Computed values

* Ag₂GeO₃(011)/SnO₂(100) heterojunction: r2SCAN+rVV10 with HSE06 band edges valence-band edge of Ag₂GeO₃ above that of SnO₂ 1.53 eV, conduction-band edge of Ag₂GeO₃ above that of SnO₂ -0.0863 eV
* CaO₂H₂(0001)/MgI₂(0001): r2SCAN+rVV10 work of separation (WoS) 0.180 J m⁻², minimum distance across the interface d_min 2.61 angstrom, interface dipole potential 0.0161 eV